orthorhombic Mg$_{3}$Nb$_{2}$O$_{8}$ (magnesium niobium oxide) (Cmce), W substituting for Nb (W$_\text{Nb}$)
functional: r2SCAN with HSE06 band edges
(2−/3−) level relative to the valence band maximum: 5.97 eV
(2−/3−) level's depth below the conduction band minimum: 0.14 eV